First-principles data

compound  space group  case  functional  vacuum work function [eV]  experiment
(100) CaMg4Au surface  No. 51  a half layer of Mg termination above Mg and CaMgAu  r²SCAN  3.29  -
(101) Zr5Al3 surface  No. 140  Zr termination above Al  r²SCAN  3.73  Zr5Al3 (phase not stated): work function 3 eV (1550 K, approximate)
Mn2Fe3Ga3  Pmmm  (001) surface, ending in FeGa over Mn  r²SCAN  4.53  -
Ba12Ga3O4  Im-3  (100) surface, ending in 2 Ba over 2 Ba and 4 O  r2SCAN+rVV10  2.46  -
(111) TbPt4In surface  No. 216  a half layer of In termination above Pt  r²SCAN  4.15  -
(110) La2Rh2Ga surface  No. 64  LaRh termination above LaRh  r²SCAN  2.81  -
(101) Y3Ni4B4C3 surface  No. 139  a half layer of Y termination above Ni, B, C and Y  r²SCAN  3.16  -
(100) La21Mn8Sn7C12 surface  No. 225  a half layer of C termination above La5Sn5  r²SCAN  3.16  -
(101) Fe3Co4Ga surface  No. 123  a half layer of Co termination above 2 Fe, 2 Co and FeGa  r²SCAN  4.18  -
(110) W5Ge3 surface  No. 140  2 Ge termination above W2Ge  r²SCAN  4.70  -
HfTiCu2Si4  P4mm  (001) surface, ending in Si over Hf  r²SCAN  4.25  -
(001) Sc2PtCuGa4 surface  No. 38  Sc termination above 2 Ga and Cu  r²SCAN  3.75  -
(001) Fe5CoGe6 surface  No. 10  Ge termination above FeCo  r²SCAN  4.54  -
(11-21) LiErGe surface  No. 189  a half layer of Li termination above Ge  r²SCAN  3.28  -
Mg4RhIrGe2  P-6m2  (10-11) surface, ending in MgGe over Rh  r²SCAN  4.04  -
YbAg  Pm-3m  (100) surface, ending in Ag over Yb  r²SCAN  4.04  -
La2MgCu2  P4/mbm  (100) surface, ending in half a plane of Mg over Cu  r²SCAN  3.29  -
NbIrSi  Pnma  (001) surface, ending in Nb over Si  r²SCAN  4.28  -
(10-10) Ni2Ga3 surface  No. 164  a half layer of Ga termination above NiGa  r²SCAN  4.63  -
(100) Sc3AgZn2 surface  No. 123  3 Sc termination above AgZn2  r²SCAN  3.33  -
(110) B1 lanthanum arsenide surface  -  LaAs termination above LaAs  r2SCAN+rVV10  3.41  -
(103) La3Ni2P2N3 surface  No. 139  a half layer of La termination above La and Ni  r²SCAN  2.95  -
(0001) Ba3Sc2HfO9 surface  No. 164  Sc termination above BaO3  r²SCAN  1.93  -
(0001) Ti3N surface  No. 182  3 Ti termination above N  r²SCAN  4.59  -
AgCu2SbSe4  I-42m  (101) surface, ending in Se over Cu  r²SCAN  5.59  -
(100) Ca2PdAuAl4 surface  No. 38  Al termination above Al and CaPd  r²SCAN  4.28  -
(001) SmRu2B2 surface  No. 70  Ru termination above SmB2  r²SCAN  3.50  -
(10-11) Zr5Al4 surface  No. 193  a half layer of ZrAl termination above Zr  r²SCAN  3.86  -
Ho5Sb3  P63/mcm  (0001) surface, ending in 2 Ho over Ho3Sb3  r2SCAN+rVV10  3.10  -
(10-10) LaIr3Ge2 surface  No. 191  a half layer of Ir termination above Ge  r²SCAN  4.92  -
(101) CeAg2Ge2 surface  No. 139  Ce termination above Ag  r²SCAN  2.28  -
(10-10) Ti3Fe2Ga3 surface  No. 189  a half layer of TiGa termination above Ga  r²SCAN  4.21  -